According to r2SCAN+rVV10, the (11$\bar{2}$3) surface plane of rhombohedral (As$_2$)(S$_6$)$_2$(As$_4$O$_6$)$_2$ in R$\bar{3}$m has a surface energy of 0.1 J/m2.
According to r2SCAN+rVV10, the (110) surface plane of orthorhombic BaTiWO$_6$ in Pmc2$_1$ has a surface energy of 0.8 J/m2.
According to r²SCAN, the (10$\bar{1}$1) surface plane of trigonal BaGe$_2$ in P$\bar{3}$m1 has a surface energy of 0.6 J/m2.
At the r²SCAN level, the (111) surface of NaAuGe2Cl6 in Pa-3 shows a surface energy of 0.1 J/m2.
According to r²SCAN, the (210) surface of ReRuP in Pnma has a surface energy of 2.3 J/m2.
At the r²SCAN level, the (310) surface plane of brownmillerite-type Ca$_2$Al$_2$O$_5$ (remark: may be polar) shows a surface energy of 1.6 J/m2.
According to r²SCAN, the (100) surface plane of tetragonal PdPtSe$_2$ in P4$_2$/m has a surface energy of 0.8 J/m2.
At the GGA-PBEsol level, the (20$\bar{2}$1) surface plane of hexagonal ZrTiInC in P6$_3$mc shows a surface energy of 2.0 J/m2.
According to GGA-PBEsol, the (100) surface plane of orthorhombic Hf$_3$ON in Fddd has a surface energy of 1.6 J/m2.
According to r2SCAN+rVV10, the (01$\bar{2}$) surface plane of triclinic AgMoOF$_5$ in P$\bar{1}$ (remark: perhaps lowered by a distortion) has a surface energy of 0.2 J/m2.
At the r²SCAN level, the (111) surface plane of cubic TaNS in P2$_1$3 (remark: may be polar) shows a surface energy of 1.2 J/m2.
At the r2SCAN+rVV10 level, the (11-20) surface of NbTeI in R3m shows a surface energy of 0.4 J/m2.